Compound	Symmetry	Case	Theory	Remark	Result
bixbyite In2O3	Ia-3	interstitial F next to interstitial H, charge 0, C1 symmetry, local vibrational mode: the highest of 6, mainly a stretch of O-H	r2SCAN meta-GGA	-	H→D isotope shift of the defect's harmonic vibrational frequency -942.9 cm-1; harmonic H/D frequency ratio with the defect's H replaced by D 1.375; change in harmonic vibrational frequency on ¹⁸O labelling of one ¹⁶O lying 0.98 Å from the H of the defect -10.8 cm-1
CCHCHCHC adsorbed on Ru(10-11)	-	-	RPBE//rev-vdW-DF2	the same calculation in rev-vdW-DF2 missed its lab check	formation energy ΔEf with respect to gaseous CH4 and H2 5.37 eV